Calculated properties

reactant adduct in the vapor-phase ligand-exchange step MoO$_2$(C$_2$H$_5$)Br + Zn(C$_2$H$_5$)$_2$ → MoO$_2$(C$_2$H$_5$)$_2$ + Zn(C$_2$H$_5$)Br, in the singlet electronic state / ωB97X-D3(BJ) / separation of the zinc and bromine atoms between which the reaction forms a bond: 3.27 Å / Mayer bond index of the Zn-Br bond that the reaction creates: 0.00